Computed values

Formula & System & Theory & Minimum Ta-Ge distance between adsorbate Ta and surface Ge [Å] & Minimum F-Ge distance between adsorbate F and surface Ge [Å] & Largest change in d(Ta–F) from the free to the adsorbed molecule [Å] \\
\hline
TaF$_5$/Ge(100)-p(2×2), clean surface with buckled dimers & coverage 0.78 × 10¹⁴ cm⁻², molecular state & r2SCAN+rVV10 & 2.77 & 2.01 & 0.242 \\